Calculated properties

Task: estimate the r2SCAN+SOC result for a neutral Sc interstitial in Sc8Ta (I4/mmm) (27-atom cell, Ta-rich) (remark: doubtful: it includes the strain energy of another functional's geometry).
Answer: defect formation energy 2.33 eV

Task: estimate the DFT-r2SCAN result for a neutral vacant C site (Va_{C}) (site 2 of 6) in Ta₃MoSi₂C₆ (P3m1, trigonal) (48-atom cell, from the pure elements).
Answer: defect formation energy 1.08 eV